{"compound": "InCuF6", "space_group": "P312, no. 149", "method": "the filling of voids (a learned potential's choice of filling)", "lithium atoms accommodated per host formula unit": 1}
{"compound": "TiOF", "space_group": "P4/mmm, no. 123", "system": "element: Li", "method": "the filling of voids (the only filling that fitted)", "lithium atoms accommodated per host formula unit": 1}
{"compound": "VNiLiO4", "space_group": "Imma, no. 74", "system": "element: Li", "method": "the filling of voids (a learned potential's choice of filling)", "lithium atoms accommodated per host formula unit": 1}
{"compound": "Ni2BaGe2O8", "space_group": "P-1, no. 2", "system": "element: Li", "method": "the filling of voids (a learned potential's choice of filling)", "lithium atoms accommodated per host formula unit": 2}
{"compound": "VRaF6", "space_group": "R-3m, no. 166", "method": "the filling of voids (a learned potential's choice of filling)", "lithium atoms accommodated per host formula unit": 1}
{"compound": "Cr2FeO7", "space_group": "C2, no. 5", "system": "element: Li", "method": "the filling of voids (a learned potential's choice of filling)", "lithium atoms accommodated per host formula unit": 1}